Computed values

Task: estimate the TASK on r2SCAN geometries result for MgZnO2 (Pmc21) with 12.5% of the Zn sites occupied by Sb (2.6×10²¹ cm⁻³) (ordered alloy, periodic neutral dopants, undoped r2SCAN lattice, site symmetry m, no SOC) (remark: not checked against measurements; the host is distorted throughout the cell; another form is close in energy, and other methods may prefer it).
Answer: calculated mean position of the lowest impurity band in the majority spin channel within the gap above E_VBM 1.03 eV, calculated E_min(IB, majority spin) − E_VBM for the lowest in-gap impurity band 0.79 eV, calculated majority-spin lowest impurity band in the gap, top above the valence band maximum 1.12 eV, occupancy f of the lowest majority-spin impurity band (IB) in the gap 100 %, Sb-projected weight of the lowest spin-majority gap impurity band 24 % and fraction on the neighbours of Sb of the lowest majority-spin impurity band in the gap 61 %

Task: estimate the r2SCAN molecular dynamics result for one impact of a neutral 15 eV Ar atom on initially adsorbate-free p(2×2) asymmetric-dimer Si(100) slab with F added at an areal density of 13.5 nm⁻² (normal incidence, b(F) = 0.72 Å and b(Si) = 1.81 Å, with F 1.0 Å above and Si 0.2 Å below the top, Ts = 0 K) (remark: not checked against measurements; one trajectory, not a mean).
Answer: final translational energy E_f of scattered Ar 0.95 eV, fraction of incident energy retained by the reflected Ar 6.3 %, exit angle of the scattered Ar from the surface normal 51 deg and deflection angle of the reflected Ar from its incoming direction 129 deg

Task: estimate the DD-PBE0 on HSE06 geometries result for Mn on Ga's site next to a vacancy of Ga in wurtzite GaN (P63mc) (charge +2, spin 5/2, about Cs symmetry, nucleus: Ga with 4 N at 1.93 to 1.95 Å, 5.17 Å from the atom with the most spin) (remark: a state with opposed spins is lower; the ground state is unsure; the isotropic part lacks core polarization).
Answer: Fermi contact term for ⁶⁹Ga -19.7 MHz and ⁶⁹Ga anisotropic hyperfine parameter b (A∥ = a + 2b) 0.22 MHz

Q: What does PBEsol on HSE06 geometries give for the point defect Rh_{Ga} in monoclinic InGaZnO4 (indium gallium zinc oxide) (P2/m, #10) (Ga and Zn ordered in rows, charge 0, spin 1, about Cs symmetry, nucleus: In with 6 O at 2.16 to 2.24 Å, 3.67 Å from the atom with the most spin)?
A: The quadrupolar coupling constant CQ of ¹¹⁵In is 191 MHz and the net spin within the atom's Voronoi cell is 0.001 electrons.

Task: estimate the RPBE ΔSCF on r2SCAN+rVV10 geometries result for a Cl atom (bonded to Mo, and to Ir of the surface; Cl-Mo 2.64 Å, Cl-surface Ir 2.43 Å) of intact adsorbed MoOCl4 on p(2×2)-O/Ir(111) (0.25 ML, fcc hollow) (0.98 nm⁻² coverage) (remark: not checked against measurements; at best metastable, as a reacted form is lower).
Answer: ΔBE(Cl 2p3/2) vs. Cl bonded to Mo in MoOCl4(g) (adsorbate-free surface work function Φ added) -2.31 eV

Q: What does rev-vdW-DF2 give for the reaction Si3H8* → SiH3SiH2* + SiH3* on Si-terminated PtSi(011) (axes b < a < c) precovered with 3.8 CH3 per nm² (1.58 nm² cell) (remark: not checked against measurements)?
A: The ΔrE for separately adsorbed species is -1.46 eV.

Task: estimate the r2SCAN ΔSCF on HSE06 geometries result for an O atom (bonded to 3 Al at 1.75 to 1.87 Å; 3.7 Å from the defect's centre; 1.7 Å into the amorphous Al2O3 from the interface) at an O vacancy (charge 0; 3.0 Å into the amorphous Al2O3 from the interface) in a stack of amorphous ZrO2 on amorphous Al2O3 (remark: atoms' shifts narrowly missed their lab check; one small model of the interface).
Answer: O 1s core-level shift relative to the same atom in the defect-free structure -0.05 eV

Task: estimate the HSE06 on r2SCAN geometries result for the 60 Zn atoms in a-In-Zn-O (cation ratio In:Zn = 1:5) (no defects, quench #5) (remark: such values missed their lab check; a learned potential made the glass).
Answer: mean absolute ⁶⁷Zn quadrupolar coupling constant C_Q over all sites 19.4 MHz, mean absolute ⁶⁷Zn C_Q of the 52 ZnO4 sites 20.3 MHz and mean absolute ⁶⁷Zn C_Q of the 8 ZnO5 sites 13.7 MHz